Crystal & Space group & Functional & Magnetization M [μB/atom] \\
\hline
K$_{2}$OsTaO$_{6}$ & P6$_{3}$/mmc & r2SCAN & 0.00 \\